Simulation summary

| compound | space group | method | computed band gap [eV] | experimental value |
|---|---|---|---|---|
| Cs₈Br₃Cl₄F | C2/m | HSE06 hybrid DFT | 5.77 | - |
| AgZn₆Al₂ | C2/m | r2SCAN meta-GGA | 0.00 | - |
| C2H7ClN4S | P21/c | HSE06 hybrid DFT | 3.96 | - |
| C₁₀H₁₈Cl₂CoN₆ | P1̄ | HSE06 hybrid DFT | 3.92 | - |
| magnesium bismuthide | R3̄c | r2SCAN+rVV10 | 0.00 | Mg3Bi2 (amorphous): band gap = 0.15 eV (film) |
| Mg₂Pd₃Ag₃ | Pmmm | r2SCAN meta-GGA | 0.00 | - |
| BaCuTaS4 | P21/m | HSE06 hybrid DFT | 2.12 | - |
| Na₄CrRh₃S₈ | R3̄m | HSE06 hybrid DFT | 2.18 | - |
| SrMgSi | P4/nmm | HSE06 hybrid DFT | 0.00 | - |
| BaCuSbSe₃ | Pbam | HSE06 hybrid DFT | 1.60 | - |
| KAu₂SbS₄ | I222 | r2SCAN+rVV10 | 1.13 | - |
| C₇H₈O | P2₁ | r2SCAN+rVV10 | 4.10 | - |